Compound, System, Functional, Result
first transition state in the aqueous cleavage of the Si-O bond of SiH(OSiH3)2-OSiH3 (a cluster model of hydrogen silsesquioxane) by HF with H3O⁺, "3 further explicit waters, etchant at 1 mol/L, its parts already together, associative path; at this point: Si-F forms and 3 H transfers", ωB97M-V/SMD//B3LYP-D4, Si-O Wiberg bond order (bond to the leaving group) 0.73; intrinsic atomic orbital charge on the central Si 1.65 e; intrinsic atomic orbital charge on the leaving O -1.01 e; Si-F Wiberg bond order (forming bond) 0.21
the fifth intermediate in the aqueous cleavage of the Si-O bond of SiF3-OSiH3 (a cluster model of SiO2) by water (helped by F⁻), "3 further explicit waters, etchant at 1 mol/L, associative path; at this point: adduct", ωB97M-V/SMD//B3LYP-D4, Si-O Wiberg bond order (bond to the leaving group) 0.39; intrinsic atomic orbital charge on the central Si 2.02 e; intrinsic atomic orbital charge on the leaving O -0.86 e
the second intermediate in the aqueous cleavage of the Si-O bond of SiF3-OSiH3 (a cluster model of SiO2) by F⁻ with NH4⁺, "3 further explicit waters, etchant at 1 mol/L, its parts already together, associative path; at this point: adduct", ωB97M-V/SMD//B3LYP-D4, Si-O Wiberg bond order (bond to the leaving group) 0.55; intrinsic atomic orbital charge on the central Si 1.97 e; intrinsic atomic orbital charge on the leaving O -1.02 e
intermediate in the aqueous cleavage of the Si-O bond of Si(CH2CH2CF3)(OH)2-OSiH3 (a cluster model of a low-k film or a silane's monolayer) by F⁻, "3 further explicit waters, etchant at 1 mol/L, associative path; at this point: adduct", ωB97M-V/SMD//B3LYP-D4, Si-O Wiberg bond order (bond to the leaving group) 0.51; intrinsic atomic orbital charge on the central Si 1.82 e; intrinsic atomic orbital charge on the leaving O -1.02 e; Si-F Wiberg bond order (new bond) 0.45
the second intermediate in the aqueous cleavage of the Si-O bond of Si(OH)3-OSi(OSiH3)3 (a cluster model of SiO2) by HF, "3 further explicit waters, etchant at 1 mol/L, associative path; at this point: adduct", ωB97M-V/SMD//B3LYP-D4, Si-O Wiberg bond order (bond to the leaving group) 0.64; intrinsic atomic orbital charge on the central Si 1.91 e; intrinsic atomic orbital charge on the leaving O -1.01 e; Si-F Wiberg bond order (new bond) 0.46
the second intermediate in the aqueous cleavage of the Si-O bond of Si(NHSiH3)(OSiH3)(OH)-OSiH3 (a cluster model of silicon oxynitride) by H3PO4, "3 further explicit waters, etchant at 1 mol/L, associative path; at this point: adduct", ωB97M-V/SMD//B3LYP-D4, Si-O Wiberg bond order (bond to the leaving group) 0.39; intrinsic atomic orbital charge on the central Si 1.86 e; intrinsic atomic orbital charge on the leaving O -0.84 e
third transition state in the aqueous cleavage of the Si-O bond of SiF3-OPO(OH)2 (a cluster model of phosphosilicate glass) by F⁻, "3 further explicit waters, etchant at 1 mol/L, associative path; at this point: Si-F forms and H transfer", ωB97M-V/SMD//B3LYP-D4, Si-O Wiberg bond order (bond to the leaving group) 0.52; intrinsic atomic orbital charge on the central Si 1.98 e; intrinsic atomic orbital charge on the leaving O -0.98 e; Si-F Wiberg bond order (forming bond) 0.17
second transition state in the aqueous cleavage of the Si-O bond of Si(OSi(OH)3)F2-OSi(OH)3 (a cluster model of SiO2) by OH⁻, "3 further explicit waters, etchant at 1 mol/L, associative path; at this point: Si-O breaks", ωB97M-V/SMD//B3LYP-D4, Si-O Wiberg bond order (bond to the leaving group) 0.21; intrinsic atomic orbital charge on the central Si 2.00 e; intrinsic atomic orbital charge on the leaving O -1.03 e
"first transition state (TS1) in the aqueous reaction of H2O with Si(OH)₃-OSiH₃ (SiO₂ model cluster, Si-O bond cleavage)", "1 further explicit water, in pure water, associative path; at this point: Si-O forms", ωB97M-V/SMD//B3LYP-D4, Si-O Wiberg bond order (bond to the leaving group) 0.63; intrinsic atomic orbital charge on the central Si 1.89 e; intrinsic atomic orbital charge on the leaving O -1.03 e; Si-O Wiberg bond order (forming bond) 0.37
first intermediate in the aqueous cleavage of the Si-O bond of Si(OH)3-OAl(OH)2(H2O) (a cluster model of a silicate of Al) by H3PO4, "3 further explicit waters, etchant at 1 mol/L, associative path; at this point: adduct", ωB97M-V/SMD//B3LYP-D4, Si-O Wiberg bond order (bond to the leaving group) 0.76; intrinsic atomic orbital charge on the central Si 1.88 e; intrinsic atomic orbital charge on the leaving O -1.06 e
"transition state 1 of the Si(OH)F₂-OSiH₃ + HF₂⁻ reaction in water (Si–O scission, cluster model of SiO₂)", "1 further explicit water, etchant at 1 mol/L, associative path; at this point: Si-F forms and H transfer", ωB97M-V/SMD//B3LYP-D4, Si-O Wiberg bond order (bond to the leaving group) 0.73; intrinsic atomic orbital charge on the central Si 2.02 e; intrinsic atomic orbital charge on the leaving O -1.02 e; Si-F Wiberg bond order (forming bond) 0.18
intermediate in the aqueous cleavage of the Si-O bond of Si(CH3)(OCH3)(CH2OC(O)(C(CH3)(=CH2)))-OCH3 by acid hydrolysis with H3O⁺, "3 further explicit waters, etchant at 1 mol/L, associative path; at this point: adduct", ωB97M-V/SMD//B3LYP-D4, Si-O Wiberg bond order (bond to the leaving group) 0.41; intrinsic atomic orbital charge on the central Si 1.62 e; intrinsic atomic orbital charge on the leaving O -0.57 e